Simulation summary

Task: estimate the rev-vdW-DF2 with HSE06 band edges result for the Gd$_{\mathrm{Ga}}$ defect in gallium aluminum phosphide (Ga$_{3}$AlP$_{4}$) [P-43m] (ordered alloy, elemental reference states for all atomic chemical potentials) (remark: not converged with the cell's size; the guest's 4f shell is frozen; not checked against measurements).
Answer: formation energy with Fermi level in mid gap 0.21 eV and most stable charge with Fermi level in mid gap 0.00 e

Task: estimate the HSE06 result for the C$_{\mathrm{Al}}$ defect in luzonite AlGa$_{3}$As$_{4}$ [P-43m] (ordered alloy, elemental reference states for all atomic chemical potentials) (remark: not checked against measurements).
Answer: formation energy with Fermi level in mid gap 5.18 eV, most stable charge with Fermi level in mid gap 1 e, formation energy with Fermi level at valence band top (charge +1) 4.34 eV, formation energy with Fermi level at valence band top (charge 0) 5.65 eV and formation energy with Fermi level at valence band top (charge -1) 6.98 eV